DFT results

formula  space group  case  theory  electron affinity [eV]
Pb4SnSe2Te3(010)  Imm2, orthorhombic  thickness t = 9.5 Å  LDA  4.2
RbGdO2(11-20)  R-3m, rhombohedral  thickness t = 3.5 Å  r²SCAN  1.1